Calculated properties

| compound | space group | case | functional | remark | result |
|---|---|---|---|---|---|
| zinc blende ZnS | #216 | vacancy on the S sublattice adjacent to H at an interstitial site, charge +1, C2v symmetry, local vibrational mode: the 2nd highest of 3, a bend or wag of H across its bonds to Zn and Zn | r2SCAN | - | ω_harm 795 1/cm; vibrational wavenumber in the harmonic approximation using a cell with 64 sites and a single k point 795 1/cm; harmonic frequency with the defect's H replaced by D 567 1/cm |
| Co/Si-terminated CoSi2(110) with adsorbed SiFI3 | - | - | r²SCAN+rVV10//rev-vdW-DF2 | the same calculation in rev-vdW-DF2 missed its lab check | adsorption energy E_ads (negative = bound) -1.15 eV; formation energy relative to HF(g), SiH4(g), HI(g) and H2(g) -4.48 eV |
| Al0.75Sc0.25N in the zinc blende structure with hafnium occupying 4.17% of the cation sites and carbon 4.17% of the anion sites | - | zero stress, one Al34Sc12Hf2C2N46 special quasirandom structure (SQS) | LDA | not checked against measurements | total energy relative to the wurtzite structure 114.8 meV per formula unit |
| rhodium | #225 | Ge_Rh at the 1/2⟨110⟩ edge dislocation, 1/2⟨110⟩(111) slip system, dislocation line along ⟨112⟩, one defect every 9.3 Å along the dislocation | RPBE on PBEsol geometries | the same calculation in r2SCAN missed its lab check in other metals | dislocation binding energy Eb (Eb > 0 means attraction) 0.41 eV |
| amorphous In-Ga oxide (In:Ga = 3:1) | - | O atom (bonded to 3 In and 1 Ga at 1.91 to 2.23 Å), defect-free, quenched sample 5 | LAK on r²SCAN geometries | such values missed their lab check; a learned potential made the glass | nuclear quadrupole coupling constant C_Q of ¹⁷O -1.35 MHz |
| one Cl atom replacing one O atom in amorphous Ga-Zn oxide (Ga:Zn atomic ratio 5:1) | - | averaged over sites | r2SCAN | a learned potential made the glass; not checked against measurements | Fermi level, counted upwards from the conduction band minimum, at which the ion takes two electrons and parts into a neutral O vacancy and a distant ion (charge +1) -0.13 eV |
| clean Ru(0001) surface | - | C atom (bonded to H, 2 C and Ru; one of 4 alike) of intact adsorbed tricarbonyl(1,3-cyclohexadiene)ruthenium, surface concentration Γ = 0.99 nm⁻² | PBEsol ΔSCF on r²SCAN+rVV10 geometries | not checked against measurements; at best metastable, as a reacted form is lower; a charge-transfer final state, so the main line may lie higher | core-level C 1s binding-energy shift (relative to C bonded to H, 2 C and Ru in gaseous Ru(chd)(CO)3, a mean over 4 such atoms, after adding the adsorbate-free surface's work function) -1.38 eV |
| gaseous SiBr(OMe)2 | - | name: bromodimethoxosilicon | binary-encounter-Bethe (BEB) theory on G0W0 levels//ωB97X-D3(BJ) | not checked against measurements | electron-impact ionization rate constant (Maxwellian EEDF, Te = 2 eV) 4.5e-16 m³/s; electron-impact ionization rate constant (Maxwellian EEDF, Te = 3 eV) 3.5e-15 m³/s; electron-impact ionization rate constant (Maxwellian EEDF, Te = 5 eV) 2.2e-14 m³/s; electron-impact ionization rate constant (Maxwellian EEDF, Te = 10 eV) 1.1e-13 m³/s |
| c-indium oxide | - | Ga at the In position adjacent to N at the O position, charge +3, spin 1, on the In site with 6 O at a mean 2.19 Å, about C1 symmetry, nucleus: In with 6 O at 2.09 to 2.48 Å, 3.36 Å from the atom with the most spin | DD-PBE0 on HSE06 geometries | the ground state is unsure; the isotropic part lacks core polarization | ¹¹⁵In isotropic hyperfine constant 2.13 MHz; ¹¹⁵In dipolar hyperfine coupling T (A∥ = A_iso + 2T) 2.81 MHz |
| gaseous In(NHMe)3 | - | name: tris(methylamido)indium | binary-encounter-Bethe (BEB) theory on G0W0 levels//ωB97X-D3(BJ) | not checked against measurements | electron energy at which the ionization cross section peaks 75 eV |
| rearranged amorphous SiO2 with F | - | one impact of a neutral 5 eV O atom, incidence along the surface normal, lateral distance 0.56 Å to the F atom 1.4 Å below the top and 0.92 Å to the Si atom 2.3 Å below the top, slab temperature 0 K | r²SCAN molecular dynamics | one trajectory, not a mean; a learned potential made the glass | maximum depth d_max of O below the topmost host atom (negative above it) 1.50 Å; projectile–F distance of closest approach 1.24 Å; projectile–O distance of closest approach 2.11 Å; projectile–Si distance of closest approach 1.48 Å |
| ordered In0.5Al0.5P | #115 | Bi at the P position | DD-RSH-CAM | - | nearest-neighbour distance dNN of Bi (neighbour: Al), charge +1 2.67 Å; magnitude of the Bi displacement from its lattice site for defect charge +1 0.08 Å; nearest-neighbour distance dNN of Bi (neighbour: Al), charge 0 2.65 Å; magnitude of the Bi displacement from its lattice site for defect charge 0 0.01 Å |
| regular Si-N bond at the nitrogen-treated SiO2/4H-SiC interface, polar faces | - | 0.3 Å into the amorphous SiO2 from interface 1, the Si face, (0001), of 4H-SiC against nitrided SiO2, total charge 0, reaction: Si-N + HF → Si-F + H-N | r²SCAN+rVV10 | one path at one site in one model; an end point may not be fully relaxed; more than one step, with one saddle converged; not checked against measurements | ΔETS vs. neutral site + HF(g) 1.50 eV |
| O vacancy near the o-HfO2(100)/a-Al2O3 interface | - | 5.8 Å on the HfO2 (orthorhombic) side of interface 2, site bonded to 3 hafnium atoms | r2SCAN | one site in one model; a metastable level in HSE06; the same calculation in HSE06 missed its lab check | trap energy above the o-HfO2 valence band maximum, 0/-1 transition 4.57 eV; trap energy above the o-HfO2 valence band maximum, -1/-2 transition 4.54 eV |
| a single Ag adatom at a close-packed step of fcc Co(100) | - | - | transition-state theory on r²SCAN+rVV10 with RPBE's prefactor | this method missed its lab check on barriers; only a scale, as the barrier is under 3 kT | single-path hop rate of a step-attached adatom along the step foot at 400 °C 9.4e+10 s⁻¹ |
| Ga2O3 with an amorphous structure | - | O atom (bonded to 3 Ga; 2.74 Å from the defect) at interstitial H (charge -1; as a hydroxyl; nearest metals Ga at 2.4 Å, Ga at 2.5 Å, Ga at 2.8 Å, Ga at 3.0 Å and Ga at 3.0 Å) | LAK on r²SCAN geometries | such values missed their lab check; a learned potential made the glass; metals trap two of the electrons; includes a lasting rearrangement of the glass | nuclear quadrupole coupling constant C_Q of ¹⁷O 6.62 MHz |
| clean Ta(110) surface | - | C atom (in C2H2; bonded to H and C, and to 3 Ta of the surface; one of 2 alike) of reacted C2H4 (split into C2H2 (on Ta) and 2 × H (on Ta)), surface concentration Γ = 0.81 nm⁻² | RPBE ΔSCF on r²SCAN+rVV10 geometries | not checked against measurements; other products may be lower | C 1s CLS (reference: C bonded to 2 H and C in C2H4 gas, adsorbate-free surface WF added) -2.65 eV |
| AlAs (F-43m) with Ge on 3.12% of the Al sites (6.8×10²⁰ cm⁻³) | - | periodic array of neutral dopants, at the undoped r2SCAN lattice, no spin-orbit coupling | LAK on r²SCAN geometries | not checked against measurements | dopant-induced VB edge shift (host-core reference) -0.015 eV; fraction of spectral weight preserved at the valence band edge 100 %; Ge-projected weight of the valence-band edge 0.8 %; spin splitting at the top of the valence band (E_minority − E_majority) 0.014 eV; ΔE_CBM (doped minus undoped, host cores aligned) -0.026 eV; CBM spectral weight 99 % |
| monoclinic HfO2 | P21/c | interstitial Fe, net spin 3 μB at charge +1 and 2 μB at charge 0 | HISS | such values missed their lab check | lattice relaxation energy in charge state +1, starting from the relaxed structure of charge state 0 1.37 eV |
| O vacancy near the interface between amorphous SiO2 and monolayer MoS2, SiO2 on top | - | 8.0 Å into the amorphous SiO2 from interface 1, total charge 0, reaction: Si-Si + a free H atom → Si• + H-Si, or a bridge of H | LC-ωPBE | one path at one site in one model; may include a change elsewhere in the stack; not checked against measurements | Ea,fwd 0.06 eV; energy of the transition state relative to the final state 1.75 eV; energy difference between final and initial states, E_f − Ei -1.69 eV |
| an As dangling bond (backed by one As, one Ga and one In) near the interface of Al2O3 on As-terminated In0.5Ga0.5As(001) | - | 1.4 Å into the In0.5Ga0.5As from interface 2, the lower As-terminated (001) face of In0.5Ga0.5As against Al2O3, total charge 0, reaction: As-H → H in one of that atom's back bonds | RPBE | one path at one site in one model; the bonds that change differ from those named; not checked against measurements | energy of the transition state relative to the final state 1.22 eV |
| AlP (F-43m) with Ge on 3.12% of the P sites (7.6×10²⁰ cm⁻³) | - | periodic array of neutral dopants, at the undoped r2SCAN lattice, site symmetry -43m, no spin-orbit coupling | TASK on r²SCAN geometries | not checked against measurements; another form is close in energy, and other methods may prefer it; its carriers are neither clearly free nor bound; the valence band edge is ill-defined | computed minority-channel Ge p gap-level centroid, E − E_VBM 0.29 eV; computed bottom of the minority-spin germanium p level in the gap above the valence band edge 0.07 eV; computed upper edge of the minority-spin germanium p level in the band gap above the valence-band maximum 0.46 eV; fractional occupation of the minority-spin Ge p level within the gap 69 %; fraction of the minority-spin Ge p in-gap state localized on Ge 34 % |
| germanium nitride | #176 | β-Si3N4 structure, uniaxial tensile stress along [0001] | r2SCAN | this method missed its lab check | theoretical tensile strength, taken at the first true-stress peak 38.5 GPa; ideal strength normalized by Young's modulus 0.099 |
| O vacancy near the interface between amorphous HfO2 and monolayer MoS2, HfO2 on top | - | within a-HfO2, 3.1 Å beyond interface 1, first shell of 3 Hf | HSE06+D3(BJ) | one site in one model; one charge is only metastable; a lower structure may be missing; this method missed its lab check | configuration coordinate displacement ΔQ for the +2/+1 transition 4.8 amu^½ Å |
| polar orthorhombic (Pca21) ZrO2 with Ga on 6.25% of the cation sites and compensating vacancies on 1.56% of the O sites | - | (001) film at +1% biaxial strain, one quasi-random Zr30Ga2O63 cell, uniform polarization reversal through the tetragonal structure | r²SCAN+rVV10 | not checked against measurements; the reversed state isn't stable | barrier toward the tetragonal phase 10.7 meV per formula unit |
| near-interface V_O–N complex for a-Al2O3 on ZnO(11-20) | - | z = 0.5 Å into ZnO, with z = 0 at interface 1 | HISS | one site in one model; not checked against measurements | ΔE(passivation) with N2 molecules as the source or sink of atoms, for εF at midgap in ZnO (negative values exothermic) 2.08 eV; reaction energy of passivation by NH3 with 3/2 H2 released (negative if exothermic), EF at mid-gap of ZnO 3.31 eV |
| freestanding monolayer h-BN | - | one impact of a neutral 5 eV Cl atom, incident along the normal, on a line that passes 0.71 Å from B at the top and 0.73 Å from N at the top, slab at 0 K, at the moment of the greatest force on the projectile | PBEsol on r²SCAN geometries | not checked against measurements; one trajectory, not a mean | potential energy referenced to the undisturbed surface and a distant projectile 2.14 eV |
| H interstitial in amorphous In-Ga-O (In:Ga = 1:5) | - | sample #4, 180 atoms | HSE06 + transition-state theory with r²SCAN prefactors | a learned potential made the glass; the activation energy is too high, to judge by measurements | log10 of the diffusion pre-exponential factor D0 in cm²/s, charge state +1, 100 to 400 °C -1.3 |
| gaseous HfI(NMe2)3 | - | name: tris(dimethylamido)iodohafnium | G0W0@ωB97X-D3(BJ)//ωB97X-D3(BJ) | not checked against measurements | binding energy of occupied level 7, counted from the highest, with levels of like energy grouped 13.9 eV; binding energy of occupied level 8, counted from the highest, with levels of like energy grouped 15.1 eV; binding energy of occupied level 9, counted from the highest, with levels of like energy grouped 15.5 eV; binding energy of occupied level 10, counted from the highest, with levels of like energy grouped 15.6 eV; binding energy of occupied level 11, counted from the highest, with levels of like energy grouped 16.1 eV; binding energy of occupied level 12, counted from the highest, with levels of like energy grouped 19.8 eV |
| BAs (F-43m) with Mg on 3.12% of the B sites (1.1×10²¹ cm⁻³) | - | periodic array of neutral dopants, at the undoped r2SCAN lattice, no spin-orbit coupling | TASK on r²SCAN geometries | not checked against measurements | number of free holes contributed by each dopant atom 1 |
| dimer-reconstructed Si(100)-(2×1) surface with each dimer atom capped by one H | - | etch step (*Si)2(*SiH)SiCl + Cl(g) → (*Si)(*SiH)SiCl2 + *Si• (Cl• breaking the Si-Si back bond), surface area of 1.18 nm² per cell | HSE06-D3(BJ)//r²SCAN+rVV10 | not checked against measurements; without the halogen atom's spin-orbit coupling | ΔE_rxn (separated reactants → product) -1.61 eV |
| magnesium aluminate spinel | - | Ba at the Al position | r2SCAN | - | Bader charge on Ba for defect charge state q = -1 1.42 e |